r2SCAN meta-GGA run on Zr₅Ge₃B (space group No. 193) finished: formation energy per atom = -0.90 eV atom⁻¹
r2SCAN+rVV10 run on ZrNi4As2 (space group P42/mnm) finished: formation energy per atom = -0.59 eV atom⁻¹
r2SCAN meta-GGA run on intermetallic YTi₄Co₅ (space group No. 123) finished: formation energy per atom = -0.32 eV atom⁻¹
r2SCAN+rVV10 run on chalcopyrite AlCuSe₂ (space group No. 122) finished: formation energy per atom = -0.74 eV atom⁻¹
r2SCAN meta-GGA run on intermetallic Ni₅IrIn₃Sn₃ (space group No. 25) finished: formation energy per atom = -0.22 eV atom⁻¹
r2SCAN+rVV10 run on intermetallic CaGdMg₂ (space group No. 123) finished: formation energy per atom = -0.08 eV atom⁻¹
HSE06 hybrid DFT run on ScInSe₂ (scandium indium selenide) (space group No. 166) finished: formation energy per atom = -1.33 eV atom⁻¹
r2SCAN+rVV10 run on intermetallic Ca₂Zn₃Ga₅ (space group No. 72) finished: formation energy per atom = -0.42 eV atom⁻¹
r2SCAN+rVV10 run on Ca5Rh (space group Pnma) finished: formation energy per atom = -0.20 eV atom⁻¹
r2SCAN meta-GGA run on Nb6V7 (space group R-3m) finished: formation energy per atom = -0.02 eV atom⁻¹
r2SCAN meta-GGA run on intermetallic Ba₆CuAg (space group No. 163) finished: formation energy per atom = -0.03 eV atom⁻¹
r2SCAN+rVV10 run on K2NiF4-type ZnRb₂F₄ finished: formation energy per atom = -2.90 eV atom⁻¹
r2SCAN meta-GGA run on NbV₂C (niobium vanadium carbide) (space group No. 63) finished: formation energy per atom = -0.42 eV atom⁻¹
r2SCAN meta-GGA run on HfAu2 (space group I4/mmm) finished: formation energy per atom = -0.60 eV atom⁻¹
r2SCAN meta-GGA run on defect chalcopyrite In₂HgTe₄ finished: formation energy per atom = -0.41 eV atom⁻¹
r2SCAN meta-GGA run on SrCdO₂ (strontium cadmium oxide) (space group No. 123) finished: formation energy per atom = -2.07 eV atom⁻¹